Simulation summary

We ran MACE-MPA-0 (machine-learned potential) on Cd<sub>5</sub>Se<sub>3</sub>Te<sub>4</sub>Zn<sub>2</sub> [R3m] (+2.25% [1-100]/[11-20] shear strain) and found that its total energy per atom referenced to zero strain is 0.844 meV per atom and its shear stress component is 0.377 GPa.
When Re<sub>3</sub>S<sub>4</sub>Te<sub>4</sub>V [R3m] is calculated with MACE-MPA-0 (machine-learned potential), the Voigt–Reuss–Hill shear modulus is 33.97 GPa, the E<sub>VRH</sub> is 88.87 GPa, the C11 is 126.2 GPa, the C12 is 57.30 GPa, the C13 is 52.44 GPa and the C33 is 118.3 GPa.
When Ge<sub>3</sub>Se<sub>2</sub>SnTe<sub>2</sub> [Pm] (+4.5% [010]/[001] shear strain) is calculated with rev-vdW-DF2 (remark: doubtful: the gap is so narrow that the bands may be crossed or inverted), the calculated E<sub>g</sub>^dir is 0.379 eV.
We ran MACE-MPA-0 (machine-learned potential) on Ag<sub>6</sub>Au<sub>3</sub>In<sub>2</sub> [C2/m] and found that its frequency of the lowest Γ-point optical mode (negative values denote imaginary frequencies) is 36.41 cm^-1.
When Be<sub>4</sub>CsSb<sub>3</sub> [P4/mmm] (at the lattice parameters of CsBe<sub>4</sub>As<sub>3</sub>) is calculated with HSE06, the average DOS within approximately ±0.2 eV of the Fermi level is 0.022 states/eV per atom.
When MgS<sub>4</sub>Te<sub>2</sub>Zn<sub>5</sub> [R3] is calculated with PBEsol, the calculated energy gap is 1.43 eV.
When V4Fe2NiPtSn4 [I-4] is calculated with PBEsol, the frequency of the lowest Γ-point optical mode (negative values denote imaginary frequencies) is 71.45 cm^-1.
When Al<sub>5</sub>Ni<sub>3</sub>Pt<sub>2</sub> [C2/m] is calculated with MGGAC, the average DOS within approximately ±0.2 eV of the Fermi level is 0.366 states/eV per atom.
We ran r²SCAN-L on Ag<sub>2</sub>CuInS<sub>4</sub> [I-42m] (under biaxial strain of -0.8% in the (001) plane) (remark: doubtful: the average over energy may be far from the value at the Fermi level itself, and can even change the other way) and found that its average DOS within approximately ±0.2 eV of the Fermi level is 0.723 states/eV per atom.
When Nb<sub>3</sub>V [Cmcm] (-2% uniaxial strain parallel to [001]) is calculated with BEEF-vdW, the average DOS within approximately ±0.2 eV of the Fermi level is 1.585 states/eV per atom, the total energy per atom referenced to zero strain is 3.713 meV per atom and the tension-positive uniaxial stress is -3.010 GPa.
When Ge4SeTe3 [Cm] (+5.4% shear strain between [010] and [001]) is calculated with PBEsol, the total energy per atom referenced to zero strain is 13.60 meV per atom and the shear stress component is 3.242 GPa.
We ran PBEsol on Co8NiAg [P3m1] (+2% biaxial strain in the (11-20) plane) and found that its net magnetization is 1.38 μ_B/atom.
When Cu<sub>3</sub>NO<sub>3</sub>Se [R3c] is calculated with HLE17, the harmonic mean of the directional hole effective masses is 2.883 m0.
When AsGa<sub>3</sub>N<sub>2</sub> [R32] is calculated with HSE12s, the calculated energy gap is 2.51 eV.
We ran PBEsol+SOC on CoMgV<sub>2</sub> [F-43m] and found that its net magnetization is 0.73 μ_B/atom.
When C<sub>3</sub>H<sub>9</sub>ISn [P2<sub>1</sub>/m] is calculated with r²SCAN+D3(BJ), the formation energy per atom is -0.21 eV atom⁻¹.
When CdIn<sub>5</sub>La [P4/mmm] is calculated with optB88-vdW (remark: doubtful), the average DOS within approximately ±0.2 eV of the Fermi level is 0.390 states/eV per atom and the C33 is 64.09 GPa.
We ran PBEsol on O<sub>4</sub>Rb<sub>3</sub>Rh [I4/mmm] (-3% strain along the [100] axis, no transverse cell relaxation) and found that its net magnetization is 0.25 μ_B/atom.
We ran WC on CaF<sub>6</sub>Mn [R-3] and found that its net magnetization is 0.38 μ_B/atom.
We ran HSE06 on Pb3SnSe4 [R-3m] and found that its lattice parameter a is 4.333 Å, its c lattice constant is 42.52 Å, its theoretical density is 7.610 g/cc and its ⟨d<sub>NN</sub>⟩ is 3.057 Å.
We ran HSE06 on BaF<sub>6</sub>Mo [R-3] (+1.12% [11-20]/[0001] shear strain) and found that its net magnetization is 0.25 μ_B/atom.
We ran PBEsol on Fe5PtPdNi3 [Amm2] and found that its formation energy per atom is -0.07 eV atom⁻¹.
We ran HISS on Eu3SnZnTe5 [R3m] and found that its highest spin moment of any atom is 6.974 μB.
We ran HSE06 on Ru3Ni3Ge2Si2 [Cm] (-1% biaxial strain in the (010) plane) and found that its average DOS within approximately ±0.2 eV of the Fermi level is 0.370 states/eV per atom, its total energy per atom referenced to zero strain is 1.977 meV per atom and its direction-averaged in-plane stress σ<sub>ip</sub> (positive for tension) is -2.224 GPa.
We ran PBEsol on Ca<sub>2</sub>Ir<sub>4</sub>Si<sub>3</sub>Ta [P-4m2] and found that its average DOS within approximately ±0.2 eV of the Fermi level is 0.580 states/eV per atom, its Voigt–Reuss–Hill shear modulus is 62.72 GPa, its E<sub>VRH</sub> is 166.8 GPa, its C11 is 220.7 GPa, its C12 is 140.9 GPa and its C13 is 122.5 GPa.
We ran SevenNet-0 (machine-learned potential) on NSc<sub>4</sub> [Cmce] (remark: doubtful: it relaxed to a cell whose proportions differ from the given one's by over 8%; without LO-TO splitting) and found that its maximum zone-center phonon frequency (no LO-TO splitting) is 509 cm^-1.
We ran HSE06 on GaMgNi<sub>6</sub> [P4/mmm] and found that its calculated energy gap is 0.00 eV.
When Ni<sub>2</sub>YZn [Pmma] is calculated with LDA, the average DOS within approximately ±0.2 eV of the Fermi level is 0.706 states/eV per atom.
We ran PBEsol on As<sub>4</sub>CdMgSi<sub>2</sub> [Ama2] and found that its average DOS within approximately ±0.4 eV of the Fermi level is 0.193 states/eV per atom and its energy relative to the I-4 ordering is 101.6 meV per atom.
When AgF<sub>6</sub>HoRb<sub>2</sub> [I4/m] is calculated with SevenNet-l3i5 (machine-learned potential) (remark: without LO-TO splitting), the maximum zone-center phonon frequency (no LO-TO splitting) is 474 cm^-1.
We ran PET-OMat-S (machine-learned potential) on NiPdRh<sub>4</sub>Ti<sub>2</sub> [Cmmm] and found that its formation energy per atom is -0.59 eV atom⁻¹.
When Co<sub>2</sub>Fe<sub>4</sub>Ni<sub>3</sub>Pt [Amm2] (pressure: 6 GPa) is calculated with PBEsol, the volume is 10.9 A^3/atom.